Simulation summary

formula; symmetry; system; method; remark; result
tetragonal lanthanum lutetium aluminum oxide (LaLuAl2O6); I-42m; +2% (001) biaxial strain; mBJ; -; computed bandgap energy 4.8 eV
orthorhombic WMo3S6Te2; Imm2; -1.5% (010) biaxial strain; rev-vdW-DF2; doubtful: the gap is so narrow that the bands may be inverted; electron band mass 0.54 m_0
tetragonal hafnium tin oxide (HfSnO4); P4/mmm; -; PBEsol; doubtful; "mean clamped-ion dielectric constant 5.618; polarization-averaged long-wavelength refractive index 2.370"
SiC7; P-43m; +1.6% biaxial strain in the (001) plane; PET-OMat-S (machine-learned potential); without LO-TO splitting; highest Γ-point phonon frequency 1172 cm^-1
rhombohedral indium gallium aluminum oxide (InGaAl2O6); R3; -; PBEsol; -; electron band mass 0.31 m_0
trigonal hafnium titanium selenide (Hf2TiSe6); P-3m1; +1.6% (11-20) biaxial strain; PBE+D3(BJ); -; strain perpendicular to the (11-20) plane -0.422 %
orthorhombic tungsten vanadium silicide (WVSi2); Pmm2; +2.4% (010) biaxial strain; PBE; -; "a 3.116 angstrom; b lattice parameter 3.641 angstrom; lattice constant c 5.082 angstrom; volumetric mass density 8.378 g cm⁻³; average nearest-neighbor distance 2.504 angstrom; shortest V–neighbor distance in the first coordination shell 2.482 angstrom"
rhombohedral Al8P7As; R3; -; GFN1-xTB (tight binding); -; "C44 36.37 GPa; VRH Poisson's ratio 0.269; H_V (empirical estimate) 5.428 GPa; polycrystalline longitudinal sound velocity 6.532 km s⁻¹; polycrystalline transverse sound velocity 3.675 km s⁻¹; elastic Debye temperature θ_D 450.0 K"
hexagonal Ti-Al compound TiAl; P-6m2; -3% (0001) biaxial strain; LDA; -; lowest zone-centre optic mode frequency (negative when imaginary) 182.3 cm^-1
L1₀-ordered AuAg; -; -; MS2; doubtful: the k-mesh, or the interpolation on it, may be too coarse; DOS within ~0.2 eV of E_F 0.240 states/eV per atom
cubic PbTiO3; -; Pmmm prior to relaxation; PBEsol0; -; computed minimum direct band gap 3.398 eV
YFeNi4Se8; F-43m; at 4.5 GPa; PBE; -; "DOS within ~0.4 eV of E_F 0.631 states/eV per atom; maximum atom-resolved spin moment 2.676 μ_B"
tetragonal Bi2O2Se; I4/mmm; uniaxial strain ε = -0.8% along [001]; HSE06@PBE; -; computed minimum direct band gap 2.217 eV
rhombohedral Hg5SSe2Te2; R3m; -; optB88-vdW; -; cell volume per atom 33 Å³ per atom
monoclinic hafnium zirconium nitride (HfZrN2); C2; -; PBEsol; -; formation energy from the elements -2.0 eV/atom
tetragonal zinc lead oxide (ZnPb2O3); P4/nmm; -; rev-vdW-DF2; -; formation energy from the elements -1.2 eV/atom